DFT results

cubic Li2MgIn [Fm-3m, cubic]; RPBE + Boltzmann transport with electron-phonon scattering (remark: the same calculation in r2SCAN missed its lab check); phonon-limited electrical resistivity at 295 K 10.2 μΩ·cm; electron mean free path λ at 295 K, from the ρλ product and the phonon-limited resistivity 11.4 nm
gas-phase dissociative ionization e⁻ + GeH2(OMe2) → GeH2 + Me2O⁺ + 2 e⁻; ωB97M-V//ωB97X-D3(BJ) (remark: not checked against measurements); 0 K thermochemical limit for the reaction 10.42 eV
cubic gallium(III) arsenide, sodium atom occupying a gallium lattice site (NaGa), charge -2, no free-carrier scattering, 1e20 defects/cm³; r2SCAN + T-matrix and Boltzmann transport (remark: this method missed its lab check on dopants that give free carriers; the defect's scattering is probably a little low); phonon heat conductivity at a temperature of 200 K 26.0 W/m-K; phonon heat conductivity at a temperature of 400 K 15.7 W/m-K; phonon heat conductivity at a temperature of 600 K 11.3 W/m-K
clean (0001) surface of ruthenium, reaction Ru(EtCp)(NC4H4) → C11H12NRu* + H* (by C-H scission; Ru(EtCp)(NC4H4) = (ethylcyclopentadienyl)(pyrrolyl)ruthenium) at a full inhibitor layer of (dimethylamino)trimethylsilane (bound by SiMe3(NMe2) → SiC5H14N* + ½ H2; 1.9 per nm²), 1.57 nm² cell; r2SCAN+rVV10 (remark: not checked against measurements; the inhibitors move aside, over an unknown barrier; the top may be a constrained point on the way into the layer); TS energy relative to separated reactants 0.03 eV; TS energy on the inhibited surface relative to that on the uninhibited surface, each at its best site 3.48 eV
SiMeCl3 adsorbed on a free monolayer of MoS2, coverage 0.72 per nm², intact; r2SCAN+rVV10; substrate deformation energy E_def,sub 0.00 eV; deformation energy of the adsorbate 0.00 eV; E_int between the deformed adsorbate and surface -0.37 eV; non-local dispersion part of the adsorption energy -0.29 eV
tetragonal (P42/nmc) HfO2 with Zr on 25% of the cation sites, the dopants occupying adjacent cation planes in turn, normal to the c axis of the polar phase, stress-free, Hf24Zr8O64 cell; r2SCAN+rVV10 (remark: this method missed its lab check; functionals disagree widely); εr^S (static, mean) 69.3; smallest principal component of the clamped static dielectric tensor 17.3; second-largest principal static permittivity at constant strain 92.9; largest eigenvalue of the static dielectric tensor at fixed strain 97.7
gaseous Cr(acac)2, name: bis(acetylacetonato)chromium; binary-encounter-Bethe (BEB) theory on Hartree-Fock orbitals with an ωB97M-V threshold (remark: not checked against measurements; Hartree-Fock's electronic state may differ from DFT's); electron-impact ionization rate constant (Maxwellian EEDF, Te = 2 eV) 7.5e-16 m³/s; electron-impact ionization rate constant (Maxwellian EEDF, Te = 3 eV) 5.3e-15 m³/s; electron-impact ionization rate constant (Maxwellian EEDF, Te = 5 eV) 3.4e-14 m³/s; electron-impact ionization rate constant (Maxwellian EEDF, Te = 10 eV) 1.9e-13 m³/s
AlN(10-10), with one NH2 on each top Al and one H on each top N, after adsorbing 2.2 HF per nm², 0.93 nm² cell; r2SCAN+rVV10; surface-modification-induced change in vacuum level relative to the electrostatic potential at the slab center 0.24 eV
H/O/TiN(111) with a full O layer on the next-layer N sites and an H:O ratio of 1:3, H sitting on O, reaction O-H* + TiCl4 → O-TiCl3* + HCl, 0.93 nm² cell, gas at 10 Pa; transition-state theory on optB88-vdW//r2SCAN+rVV10 (remark: r2SCAN+rVV10 missed its lab check on sticking probabilities; a structure isn't fully relaxed); log10 of net reaction events per site per second at 150 °C, disregarding competing reactions 4.2; log10 of net reaction events per site per second at 250 °C, disregarding competing reactions 4.0; log10 of net reaction events per site per second at 350 °C, disregarding competing reactions 3.6; log10 of net reaction events per site per second at 450 °C, disregarding competing reactions 3.2
porous methylated silica glass (SiCOH) containing two CH3 groups per three Si (modeled by Si27C18O45H54), reaction Si-CH3 + HCl → Si-Cl + CH4 of one molecule with one Si-CH3 bond, at one 1.84 Å bond picked for a low transition state, with the attacked Si bonded to O at 1.62, O at 1.62, O at 1.63 and C at 1.84 Å, and the leaving C to 3 H and 1 Si at angles of 111°, 111° and 112° to the bond; rev-vdW-DF2 on r2SCAN+rVV10 geometries (remark: not checked against measurements; the glass is a bond-switching model); reactant complex energy with respect to the isolated molecule and the empty glass -0.39 eV
isolated Au atom adsorbed on the clean α-Al2O3(0001) surface, unreacted with the surface; rev-vdW-DF2 (remark: the same calculation in r2SCAN+rVV10 missed its lab check); single-atom adsorption strength relative to the gas-phase atom (higher = more strongly bound) 1.02 eV
gas-phase dissociative electron attachment e⁻ + MoMe(CO)2 → Mo(CO)2 + CH3⁻; B2GP-PLYP-D3(BJ)//ωB97X-D3(BJ) (remark: not checked against measurements; a ground state's spin is unsure); 0 K thermochemical limit for the reaction 2.61 eV